{"formula": "BaCsO₄V(001) slab", "sg": "No. 62", "xc": "r²SCAN", "surface energy [J/m2]": 0.4}
{"formula": "GeMgO₆Te(110) slab", "sg": "No. 102", "xc": "r²SCAN", "surface energy [J/m2]": 1.3}
{"formula": "ZnI3", "sg": "C2", "case": "(10-1) surface", "xc": "r²SCAN", "surface energy [J/m2]": 0.1}
{"formula": "PdPt₂Te₃(11-20) slab", "sg": "No. 194", "xc": "r2SCAN+rVV10", "surface energy [J/m2]": 0.7}
{"formula": "B₄BeCTi₃(010) slab", "sg": "No. 38", "xc": "r²SCAN", "surface energy [J/m2]": 3.2}
{"formula": "Lu₂MgO₄(311) slab", "sg": "No. 227", "xc": "r²SCAN", "surface energy [J/m2]": 1.4}
{"formula": "Al₆Ba₃Ge₂O₁₆(101) slab", "sg": "No. 1", "xc": "r²SCAN", "remark": "perhaps lowered by a distortion", "surface energy [J/m2]": 1.3}
{"formula": "Bi₂Cs₂O₁₂V₂W(010) slab", "sg": "No. 15", "xc": "PBEsol", "surface energy [J/m2]": 0.3}
{"formula": "delta-tungstic oxide(010) slab", "xc": "r²SCAN", "surface energy [J/m2]": 0.7}
{"formula": "CoKMn₂O₆(001) slab", "sg": "No. 63", "case": "terminated at a different atomic plane", "xc": "r2SCAN+U", "remark": "may be polar", "surface energy [J/m2]": 1.0}
{"formula": "B₂CoFe₅(017) slab", "sg": "No. 59", "xc": "r²SCAN", "surface energy [J/m2]": 2.6}
{"formula": "AlRu₄Si₃(110) slab", "sg": "No. 123", "xc": "r²SCAN", "surface energy [J/m2]": 2.1}
{"formula": "Bi₂CCa₆O(111) slab", "sg": "No. 225", "xc": "r²SCAN", "surface energy [J/m2]": 0.8}
{"formula": "Ag₂BGaTe₄(110) slab", "sg": "No. 82", "xc": "r²SCAN", "remark": "perhaps lowered by a distortion", "surface energy [J/m2]": 0.5}
{"formula": "AuGaTe₂(010) slab", "sg": "No. 72", "xc": "r²SCAN", "surface energy [J/m2]": 0.1}
{"formula": "SnGe2O6", "sg": "Pbcn", "case": "(110) surface", "xc": "r²SCAN", "surface energy [J/m2]": 1.5}
{"formula": "CdBe4Te5", "sg": "I-4m2", "case": "(118) surface", "xc": "r2SCAN+rVV10", "surface energy [J/m2]": 0.6}
{"formula": "CaTe₂(201) slab", "sg": "No. 205", "xc": "r²SCAN", "surface energy [J/m2]": 0.4}
{"formula": "NO₂F (nitryl fluoride)", "sg": "No. 15", "case": "(201) surface plane", "xc": "r2SCAN+rVV10", "surface energy [J/m2]": 0.1}
{"formula": "As₃Hg₂P(001) slab", "sg": "No. 7", "xc": "r²SCAN", "surface energy [J/m2]": 0.3}
{"formula": "GaIn₃S₄(01-18) slab", "sg": "No. 160", "xc": "r2SCAN+rVV10", "remark": "perhaps lowered by a distortion", "surface energy [J/m2]": 0.5}
{"formula": "AgO₄PtRh(121) slab", "sg": "No. 74", "xc": "r²SCAN", "remark": "may be polar", "surface energy [J/m2]": 1.4}
{"formula": "W3N2", "sg": "R-3m", "case": "(10-11) surface", "xc": "r²SCAN", "surface energy [J/m2]": 2.2}